First-principles data

Crystal  Symmetry  Case  Functional  Result
ScTeBr  Pmmn  carriers: electrons  a thermal average over PBEsol's bands (fitted to HSE06's, with spin-orbit coupling)  electron conductivity effective mass (HSE06) 1.081 m_0
Ta2N3  P-4m2, no. 115  -  r2SCAN+rVV10  E_form -1.33 eV atom⁻¹